First-principles data

When CuBi2VO6 (C2/m) (on the lattice of CuBi2MnO6) is calculated with HSE06 hybrid DFT (remark: doubtful: a control may not isolate what it is meant to, or may not be quite as described), the calculated bandgap is 2.23 eV.

When Ca3Ga2O6 (I4/mmm) (at 9 GPa) is calculated with DD-r²SCANH, the calculated bandgap is 4.94 eV.

When Y$_2$C$_3$N$_6$ (C2/m) is calculated with DFT (PBEsol) (remark: doubtful), the directional harmonic mean hole mass ⟨1/m$_h$*⟩⁻¹ is 1.456 m_e.

We ran HSE06 hybrid DFT on CaHOF (R3m) (+1.6% biaxial strain in the (0001) plane) (remark: without LO-TO splitting) and found that its maximum zone-center phonon frequency (no LO-TO splitting) is 3721 cm-1.

When PtPdAgSi (P4mm) is calculated with PET-OMat-S (machine-learned potential), the B$_0$ is 139 GPa.

We ran rMS-RPBEl on Zr$_6$Al$_2$P (P$\bar{6}$2m) and found that its ΔH$_f$ is -0.63 eV atom⁻¹.

When CdSnSe$_2$ (P4/mmm) is calculated with r2SCAN meta-GGA, the B$_0$ is 60 GPa.

When MgYAuCu (F-43m) is calculated with TM, the DOS near E$_F$ (about ±0.2 eV) is 0.644 states/eV per atom and the mean carrier speed at the Fermi energy is 5.596 10⁵ m/s.

When PbCdSn2Se4 (Pmmm) (+2.25% shear strain between [100] and [010]) is calculated with sX-LDA, the calculated bandgap is 0.00 eV.

When Au$_3$Sn$_2$Pb (R32) is calculated with r2SCAN meta-GGA (remark: doubtful: two programs disagree under PBEsol), the c is 16.90 Å.

We ran optPBE-vdW on AgNiCu2 (Pmm2) and found that its average volume per atom is 13.3 Å³ per atom.

We ran r²SCAN+rVV10+SOC on CuGaSeTe (I2$_1$2$_1$2$_1$) (+2.4% biaxial strain in the (100) plane) and found that its strain energy per atom is 6.643 meV/atom and its average of the two in-plane principal stresses (tension taken as positive) is 1.787 GPa.